Task: estimate the r2SCAN result for Nb4O5 (space group P42/nmc).
Answer: shear strain at the peak stress 16 % and ideal shear strength of the (001) planes along a 19.1 GPa

Q: What does r2SCAN give for Ba3Ti6Ta2O21 (space group P63/mcm)?
A: The shear strain at the peak stress is 14 % and the ideal shear strength of the (001) planes along a is 9.8 GPa.

Q: What does r2SCAN give for Zr2AgB3 (space group P-3m1)?
A: The shear strain at the peak stress is 5 % and the ideal shear strength of the (001) planes along a is 3.0 GPa.

Task: estimate the r2SCAN result for Co2O3 (space group Pbcn).
Answer: shear strain at the peak stress 20 % and ideal shear strength of the (001) planes along a 22.5 GPa